r2SCAN gives orthorhombic Cd4Se3S(010) surface (space group Pmn2_1, no. 31) an ionization potential of 5.96 eV.
r²SCAN+rVV10 predicts that the (100) surface of Pb3Hf2S7 (space group Cmc21) has an ionization potential of 5.46 eV.
r2SCAN predicts that tetragonal GePoO4(103) surface (space group I4_1/a, no. 88) has an ionization potential of 6.51 eV.
r2SCAN predicts that monoclinic Mg3Ga3N5(001) surface (space group P2/m, no. 10) has an ionization potential of 3.71 eV.
r²SCAN+rVV10 predicts that the (12-30) surface of LiGaGe6 (space group P61) has an ionization potential of 4.36 eV.
r2SCAN predicts that orthorhombic GdAuTi2O6(210) surface (space group Pmc2_1, no. 26) has an ionization potential of 6.07 eV.
r²SCAN+rVV10 predicts that tetragonal ZnBeTe2(112) surface (space group P-4m2, no. 115) has an ionization potential of 5.45 eV.
r²SCAN+rVV10 gives the (11-20) surface of LuCuZn2Te4 (space group R3m) an ionization potential of 5.04 eV.
r2SCAN predicts that cubic SrAcGaTiO6(110) surface (space group F-43m, no. 216) has an ionization potential of 6.33 eV.
r2SCAN predicts that the (010) surface plane of monoclinic metaboric acid (HBO2) (space group Cc, no. 9) has an ionization potential of 7.73 eV.
r2SCAN predicts that the (10-10) surface of Mg3N2 (space group P63/mmc) has an ionization potential of 3.44 eV.
r²SCAN+rVV10 gives monoclinic LuScBr4Cl2(100) surface (space group C2/m, no. 12) an ionization potential of 7.63 eV.